Simulation summary

Calculations on a Ti_{In} center in blue gold (In2Au) (1-in-16 replacement) with HSE12s yield a D(E) averaged from about 0.4 eV below to about 0.4 eV above EF of 0.347 states/eV per atom.
With BEEF-vdW, we obtain for a Mo_{Ag} center in wurtz-stannite CdAg2GeS4 (1-in-8 replacement) a net μ_spin per cell of 1 μB and a maximum atom-resolved spin moment of 0.627 μB.
With rVV10, we obtain for a neutral V_{S} center (site 1 of 8) in NbZrHf2S8 (space group Pm) (supercell size: 24 atoms) a D(E) averaged from about 0.4 eV below to about 0.4 eV above EF of 0.387 states/eV per atom.
With B1WC, we obtain for K substituting for Tl in TlSn2Br5 (space group Fmmm) (1 in 4) a theoretical largest energy gap near the Fermi level of 3.159 eV and a theoretical HOMO-LUMO energy gap ΔEHL of 3.159 eV.
Calculations on Al5Ni2Ta (space group I4/mmm) with HSE06 hybrid DFT (remark: doubtful: it includes the strain energy of another functional's geometry) yield a ΔHf of -0.5 eV per atom.
With HSE06+D3, we obtain for a freestanding sheet of SrI2 (strontium diiodide) (space group R-3m) (1-layer) a theoretical smallest direct gap of 5.588 eV and a hole conductivity effective mass (directional harmonic mean) of 0.740 m₀.
Calculations on PbBa3O4 (space group Amm2) with r2SCAN+D3(BJ) yield an electron band mass of 0.99 m₀.
Calculations on the (100) GaTi3 surface (space group Pmmn) (d_slab = 9.2 Å) with DFT (PBEsol) yield a work function Φ of 4.4 eV.
Calculations on Rh5MnSe8 (space group I-4m2) with PBEsol+DMFT yield a highest long-lived on-site d-electron moment in the paramagnetic (PM) phase of 3.781 μB and a max. instantaneous d moment of 3.922 μB.
With DFT (PBEsol), we obtain for Au4LaBa (space group P6/mmm) a bulk elastic modulus of 64 GPa.
Calculations on the (100) surface of Ta2Sn (space group I4/mmm) (8.8 Å film) with r2SCAN meta-GGA yield a mean nearest-neighbour distance of 2.798 Å, a film thickness t from the outermost nuclear positions of 7.388 Å and a shortest interatomic distance of 2.702 Å.
Calculations on Rh2Ru4NbTa (space group Pmm2) with MS-B86bl yield a D(E) averaged from about 0.4 eV below to about 0.4 eV above EF of 0.914 states/eV per atom.